Hg7SeTe6 (Cm, no. 8), neutral Te monovacancy (site 1 of 6), 42-atom simulation cell; hybrid DFT (HSE06); calculated energy gap between occupied and unoccupied states 0.039 eV
Hf3Zr2Se6Te4 (P3m1, no. 156), neutral Se monovacancy (site 1 of 6), 45-atom simulation cell; HSEsol; DOS within ~0.4 eV of EF 0.262 states/eV per atom
CdBe2Se3 (Cc, no. 9); DFT-PBEsol; E_f -0.7 eV per atom
Mg2Zr2Ti (I4/mmm), neutral Zr interstitial, 65-atom cell, from the pure elements; PET-OMat-S (machine-learned potential); ΔEf 2.8 eV
Cd4AsSe2I (I-42m, no. 121); DFT (r2SCAN) (remark: doubtful); harmonic average of the effective mass of holes over crystal directions 0.236 mₑ
FeCo2S4 (I4_1/amd, no. 141); r²SCAN+rVV10; DOS within ~0.4 eV of EF 0.721 states/eV per atom
BaMgPF (P4/nmm, no. 129); hybrid DFT (HSE06); calculated bandgap 2.5 eV
HfCu2Al (P63/mmc), (10-10) surface, 10.8 Å film; r²SCAN+SOC (remark: doubtful: it includes the strain energy of another functional's geometry); surface energy γ 2.5 J m⁻²
Pt4Ni (I4/m, no. 87); DFT-PBEsol; cell volume per atom 14 Å³/atom
Ga3AlN2P2 (P1), neutral Al vacancy (4-fold site), 32-atom cell; DFT (r2SCAN) (remark: doubtful: the result may have an error that comes from the set-up or the analysis); average outward relaxation of the first-neighbor shell around the defect 0.607 angstrom
ScAuIn (P-62m, no. 189), neutral Sc monovacancy, 27-atom host supercell, chemical potentials taken from the elemental phases; r²SCAN+SOC (remark: doubtful: it includes the strain energy of another functional's geometry); ΔEf 2.4 eV
SrMnP (P4/nmm, no. 129), neutral Sr monovacancy, 24-atom host supercell, chemical potentials taken from the elemental phases; SCAN+rVV10 (remark: doubtful: it includes the strain energy of another functional's geometry); ΔEf 2.1 eV
Ti3Nb2Ru5 (P4/mmm), (101) surface, 6.0 Å film; PET-OMat-S (machine-learned potential); surface energy γ 2.6 J m⁻²
IrCu, (100)-oriented slab, slab thickness ca. 11 Å, Miller indices {111} in the underlying cubic lattice, Ag substitution at the outermost Cu positions; DFT-PBEsol; calculated bandgap 0.0 eV
LaPdNiSb2 (P4/nmm, no. 129); DFT-PBEsol; bulk modulus 110 GPa
La4Pt (I4/m), neutral La interstitial, 25-atom cell, Pt-rich; MACE-MPA-0 (machine-learned potential); ΔEf 1.0 eV
Cs4CaF5 (I4/m), neutral F vacancy (next to 2 Ca), 30-atom cell, from the pure elements; DFT (LDA) (remark: doubtful: it includes the strain energy of another functional's geometry); ΔEf 6.9 eV
Pd5Au6 (C2/m, no. 12), Cu substituting for Pd (next to 6 Au and 6 Pd), 1 of 15 replaced; DFT-PBEsol; DOS within ~0.4 eV of EF 0.750 states/eV per atom
TaMoB (Cmcm, no. 63), (001) face, slab thickness = 6.3 Å; BEEF-vdW; workfunction 4.1 eV
HfPd2Ag (P4/mmm, no. 123), neutral H interstitial defect, 32-atom host supercell, chemical potentials taken from the elemental phases; optB88-vdW (remark: doubtful: it includes the strain energy of another functional's geometry); ΔEf 0.5 eV
ZrPo (P6_3/mmc, no. 194), (10-10) face, slab thickness = 13.0 Å; BEEF-vdW; workfunction 3.8 eV
Ta2Nb2Ru (I4/mmm), (110) surface, 6.8 Å film; DFT-PBEsol; workfunction 4.6 eV
RuCo3CuAl3 (P4mm, no. 99), neutral Al monovacancy (next to 9 Al, 1 Co and 4 Ru), 32-atom host supercell, chemical potentials taken from the elemental phases; MACE-MPA-0 (machine-learned potential); ΔEf 2.4 eV
rhombohedral potassium metaniobate (R3m, no. 160), Sn substituting for Nb, 1 of 7 replaced; SOGGA; net spin magnetization integrated over the cell 0.993 μB; maximum local spin moment 0.070 μB